Crystal	Space group	System	Method	Formation energy with Fermi level in mid gap [eV]
half-Heusler ZrRhSb	-	germanium on the antimony site, growth conditions most conducive to defect formation	r2SCAN with HSE06 band edges	0.12
CaGeO3 perovskite	Pnma, No. 62	hydrogen in an interstitial position, growth conditions most conducive to defect formation	r2SCAN with HSE06 band edges	0.56
BaHf(BO3)2	R-3c, No. 167	hafnium-on-barium antisite defect, growth conditions most conducive to defect formation	r2SCAN with HSE06 band edges	2.67
CsTaB2O6	Pmn21, No. 31	nitrogen on the oxygen site, 2a site (0, 0.48, 0.74), most favorable growth conditions for the defect	r2SCAN with HSE06 band edges	2.44